Computed values

Task: estimate the r2SCAN meta-GGA result for AlGa₂Zn (P4/mmm, No. 123).
Answer: average net Bader charge per Zn atom 0.08 e, average net Bader charge per Ga atom -0.32 e and average net Bader charge per Al atom 0.56 e

Task: estimate the r2SCAN meta-GGA result for Mg2VSbO6 (R3).
Answer: average net Bader charge per Mg atom 1.76 e, average net Bader charge per V atom 1.97 e, average net Bader charge per Sb atom 3.02 e and average net Bader charge per O atom -1.42 e

Q: What does r2SCAN meta-GGA give for Ba2Pt4Ga3Bi (P-4m2)?
A: The average net Bader charge per Ba atom is 1.32 e, the average net Bader charge per Pt atom is -1.09 e, the average net Bader charge per Ga atom is 0.48 e and the average net Bader charge per Bi atom is 0.31 e.

Q: What does r²SCAN+U give for MgNiO₆Te₂ (C2/c, No. 15)?
A: The average net Bader charge per Mg atom is 1.76 e, the average net Bader charge per Ni atom is 1.37 e, the average net Bader charge per Te atom is 2.32 e and the average net Bader charge per O atom is -1.29 e.

Q: What does r²SCAN+rVV10 give for C12H15BrN2O2 (P21/m)?
A: The average net Bader charge per C atom is 0.11 e, the average net Bader charge per H atom is 0.00 e, the average net Bader charge per O atom is -0.41 e, the average net Bader charge per N atom is -0.28 e and the average net Bader charge per Br atom is 0.04 e.

Q: What does r2SCAN meta-GGA give for CrFe₆Mn (R3̄m, No. 166)?
A: The average net Bader charge per Cr atom is 0.47 e, the average net Bader charge per Mn atom is 0.29 e and the average net Bader charge per Fe atom is -0.13 e.

Q: What does r2SCAN meta-GGA give for Cr₇Mo (R3̄m, No. 166)?
A: The average net Bader charge per Mo atom is -0.45 e and the average net Bader charge per Cr atom is 0.06 e.

Q: What does r2SCAN meta-GGA give for Pd₆TaY (P4/mmm, No. 123)?
A: The average net Bader charge per Y atom is 1.73 e, the average net Bader charge per Ta atom is 1.59 e and the average net Bader charge per Pd atom is -0.55 e.

Q: What does r²SCAN+rVV10 give for ordered Cd₀.₅Zn₀.₅Te (Cm, No. 8)?
A: The average net Bader charge per Cd atom is 0.59 e, the average net Bader charge per Zn atom is 0.61 e and the average net Bader charge per Te atom is -0.60 e.

Q: What does r²SCAN+rVV10 give for C6H11ClNO2Rh (P-1)?
A: The average net Bader charge per N atom is -1.08 e, the average net Bader charge per H atom is 0.06 e, the average net Bader charge per Rh atom is 0.67 e, the average net Bader charge per C atom is 0.45 e, the average net Bader charge per O atom is -1.19 e and the average net Bader charge per Cl atom is -0.62 e.

Task: estimate the r²SCAN+rVV10 result for C18H22CuN4O8S2 (P-1).
Answer: average net Bader charge per N atom -1.15 e, average net Bader charge per H atom 0.21 e, average net Bader charge per Cu atom 1.04 e, average net Bader charge per C atom 0.16 e, average net Bader charge per O atom -1.35 e and average net Bader charge per S atom 3.40 e

Task: estimate the r2SCAN meta-GGA result for Ca₂In₃Pt (P6₃/mmc, No. 194).
Answer: average net Bader charge per Ca atom 1.34 e, average net Bader charge per Pt atom -1.58 e and average net Bader charge per In atom -0.37 e

Q: What does r²SCAN+rVV10 give for cubic Na₃Sb?
A: The average net Bader charge per Na atom is 0.78 e and the average net Bader charge per Sb atom is -2.33 e.

Task: estimate the r²SCAN+rVV10 result for AgFr₂I₆Tl (Fm3̄m, No. 225).
Answer: average net Bader charge per Fr atom 0.85 e, average net Bader charge per Tl atom 0.75 e, average net Bader charge per Ag atom 0.42 e and average net Bader charge per I atom -0.48 e

Task: estimate the r2SCAN meta-GGA result for TiTa3Nb3 (P21/m).
Answer: average net Bader charge per Ti atom 0.99 e, average net Bader charge per Ta atom -0.21 e and average net Bader charge per Nb atom -0.12 e

Task: estimate the r2SCAN meta-GGA result for Ni₂Si₃Y₃ (Cmcm, No. 63).
Answer: average net Bader charge per Y atom 1.63 e, average net Bader charge per Ni atom -0.82 e and average net Bader charge per Si atom -1.08 e

Task: estimate the r²SCAN+rVV10 result for As₂P₃STh₆ (C2/m, No. 12).
Answer: average net Bader charge per Th atom 1.84 e, average net Bader charge per As atom -1.79 e, average net Bader charge per P atom -1.96 e and average net Bader charge per S atom -1.58 e

Task: estimate the r2SCAN meta-GGA result for Al₇Ti₆ (R3̄m, No. 166).
Answer: average net Bader charge per Ti atom 0.75 e and average net Bader charge per Al atom -0.64 e

Q: What does r2SCAN meta-GGA give for As₃Sc₈Se₄ (C2/m, No. 12)?
A: The average net Bader charge per Sc atom is 1.50 e, the average net Bader charge per As atom is -1.92 e and the average net Bader charge per Se atom is -1.56 e.

Task: estimate the r2SCAN meta-GGA result for Y3Fe7Ga2 (R-3m).
Answer: average net Bader charge per Y atom 1.51 e, average net Bader charge per Fe atom -0.50 e and average net Bader charge per Ga atom -0.52 e

Task: estimate the r²SCAN+rVV10 result for La6MgGe2Se14 (P3).
Answer: average net Bader charge per La atom 1.86 e, average net Bader charge per Mg atom 1.67 e, average net Bader charge per Ge atom 1.04 e and average net Bader charge per Se atom -1.07 e

Task: estimate the r2SCAN meta-GGA result for Ca3PtAl3Sn2 (P-62m).
Answer: average net Bader charge per Ca atom 1.34 e, average net Bader charge per Pt atom -3.31 e, average net Bader charge per Al atom 0.98 e and average net Bader charge per Sn atom -1.82 e

Task: estimate the r2SCAN meta-GGA result for F₆Na₂RbSb (R3, No. 146).
Answer: average net Bader charge per Rb atom 0.91 e, average net Bader charge per Na atom 0.90 e, average net Bader charge per Sb atom 2.21 e and average net Bader charge per F atom -0.82 e

Task: estimate the r²SCAN+rVV10 result for Ba₃BiO (Pm3̄m, No. 221).
Answer: average net Bader charge per Ba atom 1.14 e, average net Bader charge per Bi atom -1.92 e and average net Bader charge per O atom -1.50 e

Task: estimate the r2SCAN meta-GGA result for CoGa₂Mn (I4/mmm, No. 139).
Answer: average net Bader charge per Mn atom 0.48 e, average net Bader charge per Co atom -0.26 e and average net Bader charge per Ga atom -0.11 e

Task: estimate the r2SCAN meta-GGA result for Mo₄VW₄ (Fmmm, No. 69).
Answer: average net Bader charge per V atom 0.86 e, average net Bader charge per W atom -0.24 e and average net Bader charge per Mo atom 0.02 e

Task: estimate the r²SCAN+rVV10 result for MnSbS2Cl (Pnma).
Answer: average net Bader charge per Mn atom 1.34 e, average net Bader charge per Sb atom 1.32 e, average net Bader charge per S atom -0.97 e and average net Bader charge per Cl atom -0.73 e

Task: estimate the r2SCAN meta-GGA result for AgSn₃Y₃ (C2/m, No. 12).
Answer: average net Bader charge per Y atom 1.56 e, average net Bader charge per Ag atom -0.80 e and average net Bader charge per Sn atom -1.30 e

Q: What does r2SCAN meta-GGA give for Zr6Co2Ir (Immm)?
A: The average net Bader charge per Zr atom is 1.08 e, the average net Bader charge per Co atom is -1.84 e and the average net Bader charge per Ir atom is -2.83 e.

Q: What does r2SCAN meta-GGA give for Y3Pt (Cmcm)?
A: The average net Bader charge per Y atom is 0.98 e and the average net Bader charge per Pt atom is -2.93 e.

Task: estimate the r2SCAN meta-GGA result for HfMnTi (Imma, No. 74).
Answer: average net Bader charge per Hf atom 0.79 e, average net Bader charge per Ti atom 0.44 e and average net Bader charge per Mn atom -1.23 e

Task: estimate the r²SCAN+rVV10 result for C₇H₇Cl₂CuNO (P1̄, No. 2).
Answer: average net Bader charge per N atom -1.31 e, average net Bader charge per H atom 0.11 e, average net Bader charge per Cu atom 1.07 e, average net Bader charge per C atom 0.27 e, average net Bader charge per O atom -1.17 e and average net Bader charge per Cl atom -0.62 e